Computed values

interstitial-type H defect near the boundary of non-crystalline Al2O3 on non-crystalline SiO2, 1.5 Å into the amorphous Al2O3 from interface 1, bonded to 1 O at charge +1, bonded to 2 Al at charge -1 / TASK (remark: one site in one model; a metastable level in HSE06; the H stays a proton, with its electrons on the stack's own atoms; its depth differs with its charge; the same calculation in HSE06 missed its lab check) / defect level (+1/0) above EV of a-Al2O3: 5.03 eV / defect level (0/-1) above EV of a-Al2O3: 1.22 eV
O vacancy near the interface of amorphous Al2O3 on cubic bixbyite In2O3(001), 0.1 Å into the bixbyite In2O3 from interface 2, at a site bonded to 1 Al + 2 In / hybrid DFT (HSE06) (remark: one site in one model; one charge is only metastable; this method missed its lab check) / defect level (+2/0) above EV of a-Al2O3: 2.31 eV / (+2/0) charge transition level below the CBM of amorphous Al2O3: 3.13 eV